{"formula": "Mo2STe3", "sg": "P-6m2", "case": "iron-for-molybdenum substitution (site 1 of 3), 1 out of 12", "xc": "rVV10", "substitution energy [eV]": 2.4}
{"formula": "Ni5In", "sg": "Cmmm", "xc": "PET-OMat-S (machine-learned potential)", "lowest optical phonon at the zone centre (negative if imaginary) [cm⁻¹]": 125.0}
{"formula": "BaRuIrAs2", "sg": "I-4m2", "xc": "HISS", "density of states within about 0.2 eV of the Fermi level [states/eV per atom]": 0.325}
{"formula": "Hf3RhCu2Al3", "sg": "P31m", "xc": "r2SCAN-L", "density of states within about 0.4 eV of the Fermi level [states/eV per atom]": 0.614}
{"formula": "NbMo3Se4Te4", "sg": "P3m1", "case": "V substituting for Mo (next to 6 Se), 1 in 9", "xc": "HSE06", "remark": "doubtful: it includes the strain energy of another functional's geometry", "substitution energy [eV]": 0.1}
{"formula": "WRuNi2", "sg": "I-4m2", "case": "(100) facet, film thickness 7.4 Å", "xc": "HSE03", "remark": "doubtful: it includes the strain energy of another functional's geometry", "surface energy [J/m2]": 3.0}
{"formula": "MgHfN2", "sg": "I4_1/amd", "case": "calcium-for-magnesium substitution, 25% Ca doping", "xc": "PBEsol", "theoretical widest gap near the Fermi level [eV]": 0.443, "theoretical gap between filled and empty levels [eV]": 0.443}
{"formula": "In4Ga3BSb8", "sg": "P3m1", "xc": "PBEsol", "volume [Å³/atom]": 30}
{"formula": "Ti5Co6Ni", "sg": "Immm", "case": "(001) facet, film thickness 17.8 Å", "xc": "HSE06", "theoretical band gap [eV]": 0.0}
{"formula": "Rb2In2As2O", "sg": "C2/m", "xc": "MACE-MPA-0 (machine-learned potential)", "bulk modulus [GPa]": 25}
{"formula": "ScPtAgZn", "sg": "F-43m", "case": "(110) facet, film thickness 9.0 Å", "xc": "PBEsol", "surface energy [J/m2]": 1.2}
{"formula": "KCO2H", "sg": "Cmcm", "case": "(100) surface, 8.8 Å film", "xc": "HISS", "theoretical band gap [eV]": 7.1}